First-principles data

When Sc8Si3Te4S (R-3m) is calculated with r2SCAN, the mean atomic volume is 22.7 Å³/atom.